Computed values

We ran r2SCAN with HSE06 band edges on Sr on Hf's site in monoclinic HfO2 (P21/c) (remark: a further charge may be stable) and found that its minimum stable charge q_min is -2 e.

We ran HSE06 on Ir_Si in beta-Si3N4 (P6_3/m) (remark: the carriers may be the host's own; a charge may not be stable; a further charge may be stable) and found that its minimum stable charge q_min is -5 e.

When In_Mo in 2H-MoS2 (P6_3/mmc) is calculated with HSE06 (remark: not checked against measurements), the minimum stable charge q_min is -2 e.